DFT results

h-BN (P63/mmc), Mg on B's site next to Si on B's site, at the measured lattice, charge +1, spin 1/2, about C1 symmetry, nucleus: B with 3 N at 1.44 to 1.45 Å, 1.44 Å from the atom with the most spin by HSE06 (remark: in a test radical the isotropic part was over 25% off the all-electron value) => ¹¹B isotropic HFCC -15.9 MHz, ¹¹B anisotropic hyperfine constant b (A∥ = a + 2b) 5.07 MHz